DFT results

triclinic Sr<sub>8</sub>Ca<sub>7</sub>CrO<sub>16</sub> [P-1]; r²SCAN0; density 4.38 g/cm3; signed distance to the hull of all other phases (positive above) 92 meV/atom
tetragonal Ca<sub>8</sub>As<sub>2</sub>S<sub>5</sub>(100) slab [I4/mmm]; r2SCAN; E<sub>surf</sub> 0.93 J m-2